Computed values

indium [Pm$\bar{3}$m, cubic] by SCAN -> density of states within about 0.2 eV of the Fermi energy 0.506 states/eV per atom, avg. Fermi velocity v$_F$ 13.86 10⁵ m/s
SnSiC$_2$ [P3m1, trigonal] by r2SCAN -> calculated energy gap 1.06 eV
Sn$_3$SiGe$_4$ [P3m1, trigonal], -1.5% biaxial strain in the (11-20) plane by PBE+SOC -> half-trace of the in-plane stress tensor (compression negative) -1.168 GPa
CuInSe2 [P3m1] by PET-MAD-S 1.6 (machine-learned potential) -> bulk modulus 55 GPa [observed: CuInSe2 (chalcopyrite, I-42d): bulk modulus 62 GPa]
ReMoO$_5$ [Cc, monoclinic] by PBE -> lattice parameter along the a axis 12.76 angstrom, b-axis length 4.867 angstrom, length of lattice vector c 5.458 angstrom, theoretical density 7.238 g/cm³, mean distance to the closest neighbouring atom 1.894 angstrom, interaxial angle β in the conventional cell 101.4 deg
AlB5N6 [P-62m], -4.5% uniaxial strain along [1-100] by GFN1-xTB (tight binding) (remark: doubtful) -> electron effective mass 1.21 m0
strontium titanium oxide [R3m, rhombohedral], +2.25% biaxial strain in the (11-20) plane, other dimensions held by LDA -> half-trace of the in-plane stress tensor (compression negative) 8.138 GPa
Ga$_2$AlN$_3$ [Imm2, orthorhombic], -1% uniaxial strain along [010] by r2SCAN -> cell volume per atom 11.0 Å^3/atom
Hf$_4$Ir$_7$Co [C2/m, monoclinic] by BLYP -> density of states within about 0.4 eV of the Fermi energy 0.976 states/eV per atom
baddeleyite titania by HSE06 -> calculated energy gap 3.87 eV [observed: TiO2 (phase not stated): band gap 3.03 eV (0 K)]
Fe$_9$PtSn$_2$ [Cmmm, orthorhombic] by MACE-MPA-0 (machine-learned potential) -> arithmetic mean of the Voigt and Reuss shear moduli 56.22 GPa, polycrystalline Young's modulus (Hill) 149.6 GPa
anti-NiAs-type niobium mononitride by PBEsol (remark: without LO-TO splitting) -> highest optical phonon frequency at Γ 662 cm-1